{"formula": "PbZnS2", "sg": "R-3m, No. 166", "xc": "DFT (PBEsol)", "isotropic shear modulus μ (Hill approximation) [GPa]": 23.55, "VRH Young's modulus [GPa]": 64.06, "second-order elastic constant C11 [GPa]": 99.02, "second-order elastic constant C12 [GPa]": 65.72, "second-order elastic constant C13 [GPa]": 58.65, "second-order elastic constant C33 [GPa]": 124.4}
{"formula": "BaTiTa2O8", "sg": "P-3m1, No. 164", "xc": "DFT (PBEsol)", "isotropic shear modulus μ (Hill approximation) [GPa]": 27.83, "VRH Young's modulus [GPa]": 73.83, "second-order elastic constant C11 [GPa]": 134.9, "second-order elastic constant C12 [GPa]": 80.03, "second-order elastic constant C13 [GPa]": 34.66}
{"formula": "TiAgAl5", "sg": "P4/mmm, No. 123", "xc": "PET-OMAD-S (machine-learned potential)", "remark": "doubtful: it relaxed to a cell whose proportions differ from the given one's by over 8%", "isotropic shear modulus μ (Hill approximation) [GPa]": 33.26, "VRH Young's modulus [GPa]": 89.44, "second-order elastic constant C11 [GPa]": 164.2, "second-order elastic constant C12 [GPa]": 33.37, "second-order elastic constant C13 [GPa]": 90.28, "second-order elastic constant C33 [GPa]": 107.4}
{"formula": "Ta2FeCoPd4", "sg": "Cmmm, No. 65", "xc": "PET-OMat-S (machine-learned potential)", "isotropic shear modulus μ (Hill approximation) [GPa]": 94.13, "VRH Young's modulus [GPa]": 238.1, "isotropic Poisson ratio (VRH)": 0.265, "isotropic aggregate V_P [km s⁻¹]": 4.792, "isotropic aggregate V_S [km s⁻¹]": 2.710, "θ_D from the mean sound velocity [K]": 367.0}
{"formula": "Be2ZnCdSe4", "sg": "Pm", "xc": "PET-OMat-S (machine-learned potential)", "isotropic shear modulus μ (Hill approximation) [GPa]": 30.61, "VRH Young's modulus [GPa]": 78.18, "highest Γ-point phonon frequency of the simulation cell [cm⁻¹]": 511.1, "energy of mixing ΔE_mix (reference states: BeZnSe2 and BeCdSe2, both in space group Pmn21) [meV/atom]": 5.945, "isotropic Poisson ratio (VRH)": 0.277, "isotropic aggregate V_P [km s⁻¹]": 4.487}
{"formula": "InGaSb2", "sg": "P3m1", "xc": "PET-OMAD-S (machine-learned potential)", "isotropic shear modulus μ (Hill approximation) [GPa]": 21.16, "VRH Young's modulus [GPa]": 54.66, "second-order elastic constant C11 [GPa]": 71.48, "second-order elastic constant C12 [GPa]": 31.98, "second-order elastic constant C13 [GPa]": 24.29, "second-order elastic constant C33 [GPa]": 89.88}
{"formula": "Ag2Pb2Se3", "sg": "C2/m, No. 12", "xc": "DFT (PBEsol)", "isotropic shear modulus μ (Hill approximation) [GPa]": 14.19, "VRH Young's modulus [GPa]": 36.99, "isotropic Poisson ratio (VRH)": 0.303, "isotropic aggregate V_P [km s⁻¹]": 2.460, "isotropic aggregate V_S [km s⁻¹]": 1.307, "θ_D from the mean sound velocity [K]": 149.2}
{"formula": "Ca2AgAs", "sg": "Fm-3m, No. 225", "xc": "BEEF-vdW", "isotropic shear modulus μ (Hill approximation) [GPa]": 24.29, "VRH Young's modulus [GPa]": 60.65, "second-order elastic constant C11 [GPa]": 89.58, "second-order elastic constant C12 [GPa]": 15.54, "second-order elastic constant C44 [GPa]": 18.20, "isotropic Poisson ratio (VRH)": 0.249}
{"formula": "NaLi2VS2Se2", "sg": "Cmm2, No. 35", "xc": "DFT (PBEsol)", "isotropic shear modulus μ (Hill approximation) [GPa]": 3.81, "VRH Young's modulus [GPa]": 10.20, "highest Γ-point phonon frequency of the simulation cell [cm⁻¹]": 510.2, "energy of mixing ΔE_mix (reference states: Li3VS2Se2 and Na3VS2Se2, both in space group Cmm2) [meV/atom]": -4.354, "isotropic Poisson ratio (VRH)": 0.337, "isotropic aggregate V_P [km s⁻¹]": 2.731}
{"formula": "Bi2STeF2", "sg": "P3m1", "xc": "PET-MAD-S 1.6+D3(BJ) (machine-learned potential)", "isotropic shear modulus μ (Hill approximation) [GPa]": 11.83, "VRH Young's modulus [GPa]": 32.06, "second-order elastic constant C11 [GPa]": 91.62, "second-order elastic constant C12 [GPa]": 37.11, "second-order elastic constant C13 [GPa]": 23.54, "second-order elastic constant C33 [GPa]": 32.37}
{"formula": "K2SCl4", "sg": "I4/mmm, No. 139", "xc": "DFT (PBEsol)", "isotropic shear modulus μ (Hill approximation) [GPa]": 7.53, "VRH Young's modulus [GPa]": 18.95, "second-order elastic constant C11 [GPa]": 26.84, "second-order elastic constant C12 [GPa]": 6.38, "second-order elastic constant C13 [GPa]": 6.97}
{"formula": "half-Heusler TaIrSn", "xc": "PET-OMAD-S (machine-learned potential)", "isotropic shear modulus μ (Hill approximation) [GPa]": 62.42, "VRH Young's modulus [GPa]": 169.6, "second-order elastic constant C11 [GPa]": 275.7, "second-order elastic constant C12 [GPa]": 161.2, "second-order elastic constant C44 [GPa]": 66.10, "isotropic Poisson ratio (VRH)": 0.358}
{"formula": "Sr2Al3GaS4Se4", "sg": "Pm, No. 6", "xc": "PET-OMat-S (machine-learned potential)", "isotropic shear modulus μ (Hill approximation) [GPa]": 19.21, "VRH Young's modulus [GPa]": 48.11, "highest Γ-point phonon frequency of the simulation cell [cm⁻¹]": 462.0, "energy of mixing ΔE_mix (reference states: SrGa2S2Se2 and SrAl2S2Se2, both in space group Cccm) [meV/atom]": 0.423, "isotropic Poisson ratio (VRH)": 0.252, "isotropic aggregate V_P [km s⁻¹]": 4.065}
{"formula": "HfTiGe4", "sg": "Amm2, No. 38", "xc": "PET-OMat-S (machine-learned potential)", "isotropic shear modulus μ (Hill approximation) [GPa]": 60.62, "VRH Young's modulus [GPa]": 152.4, "isotropic Poisson ratio (VRH)": 0.257, "isotropic aggregate V_P [km s⁻¹]": 4.731, "isotropic aggregate V_S [km s⁻¹]": 2.706, "θ_D from the mean sound velocity [K]": 346.2}
{"formula": "NbSi3CGe3", "sg": "Pmm2, No. 25", "xc": "PET-MAD-S 1.6 (machine-learned potential)", "isotropic shear modulus μ (Hill approximation) [GPa]": 36.91, "VRH Young's modulus [GPa]": 98.76, "isotropic Poisson ratio (VRH)": 0.338, "isotropic aggregate V_P [km s⁻¹]": 5.824, "isotropic aggregate V_S [km s⁻¹]": 2.882, "θ_D from the mean sound velocity [K]": 360.8}
{"formula": "K4OBrI", "sg": "I4mm", "xc": "MACE-MPA-0 (machine-learned potential)", "isotropic shear modulus μ (Hill approximation) [GPa]": 6.67, "VRH Young's modulus [GPa]": 17.33, "second-order elastic constant C11 [GPa]": 26.12, "second-order elastic constant C12 [GPa]": 6.99, "second-order elastic constant C13 [GPa]": 8.26, "second-order elastic constant C33 [GPa]": 30.15}
{"formula": "Ba2ZrPdO6", "sg": "Fm-3m, No. 225", "xc": "PET-OMAD-S (machine-learned potential)", "isotropic shear modulus μ (Hill approximation) [GPa]": 91.27, "VRH Young's modulus [GPa]": 230.0, "second-order elastic constant C11 [GPa]": 301.8, "second-order elastic constant C12 [GPa]": 88.61, "second-order elastic constant C44 [GPa]": 82.29, "isotropic Poisson ratio (VRH)": 0.260}
{"formula": "BaCuZn2", "sg": "R3m, No. 160", "xc": "PET-OMAD-S (machine-learned potential)", "isotropic shear modulus μ (Hill approximation) [GPa]": 16.48, "VRH Young's modulus [GPa]": 44.13, "second-order elastic constant C11 [GPa]": 100.5, "second-order elastic constant C12 [GPa]": 42.84, "second-order elastic constant C13 [GPa]": 18.45, "second-order elastic constant C33 [GPa]": 67.18}
{"formula": "BaPt2P4", "sg": "Immm, No. 71", "xc": "PET-OMat-S (machine-learned potential)", "isotropic shear modulus μ (Hill approximation) [GPa]": 42.97, "VRH Young's modulus [GPa]": 112.4, "isotropic Poisson ratio (VRH)": 0.307, "isotropic aggregate V_P [km s⁻¹]": 4.505, "isotropic aggregate V_S [km s⁻¹]": 2.375, "θ_D from the mean sound velocity [K]": 289.9}
{"formula": "HfRuIrSi2", "sg": "I-4m2, No. 119", "xc": "MACE-MPA-0 (machine-learned potential)", "isotropic shear modulus μ (Hill approximation) [GPa]": 81.40, "VRH Young's modulus [GPa]": 218.5, "second-order elastic constant C11 [GPa]": 333.8, "second-order elastic constant C12 [GPa]": 173.3, "second-order elastic constant C13 [GPa]": 170.2, "second-order elastic constant C33 [GPa]": 383.6}
{"formula": "Fr2LuAgI6", "sg": "Fm-3m, No. 225", "xc": "PET-MAD-S 1.6 (machine-learned potential)", "isotropic shear modulus μ (Hill approximation) [GPa]": 8.15, "VRH Young's modulus [GPa]": 21.20, "second-order elastic constant C11 [GPa]": 29.69, "second-order elastic constant C12 [GPa]": 11.75, "second-order elastic constant C44 [GPa]": 7.64, "highest Γ-point phonon frequency of the simulation cell [cm⁻¹]": 129.1}
{"formula": "Cd2Pb2SnS5", "sg": "R3m", "xc": "DFT (r2SCAN)", "isotropic shear modulus μ (Hill approximation) [GPa]": 25.98, "VRH Young's modulus [GPa]": 68.99, "second-order elastic constant C11 [GPa]": 99.16, "second-order elastic constant C12 [GPa]": 51.92, "second-order elastic constant C13 [GPa]": 50.25}
{"formula": "TiZrSSe3", "sg": "P3m1, No. 156", "xc": "HSE06+D3(BJ)", "isotropic shear modulus μ (Hill approximation) [GPa]": 23.62, "VRH Young's modulus [GPa]": 60.73, "second-order elastic constant C11 [GPa]": 141.1, "second-order elastic constant C12 [GPa]": 48.60, "second-order elastic constant C13 [GPa]": 12.90, "second-order elastic constant C33 [GPa]": 54.57}
{"formula": "wolframite-type scandium orthotantalate", "sg": "P2/c, No. 13", "xc": "DFT (PBEsol)", "isotropic shear modulus μ (Hill approximation) [GPa]": 74.42, "VRH Young's modulus [GPa]": 196.7, "isotropic Poisson ratio (VRH)": 0.322, "isotropic aggregate V_P [km s⁻¹]": 6.395, "isotropic aggregate V_S [km s⁻¹]": 3.280, "θ_D from the mean sound velocity [K]": 483.2}